[HSE06] Y3InO (space group P63/mmc), La substituting for Y, 5.56% La: DOS near EF (about ±0.4 eV) = 0.724 states/eV per atom
[r²SCAN] Ge-III, substitutional cobalt dopant (site 1 of 2), 1 out of 48: substitution energy = 2.22 eV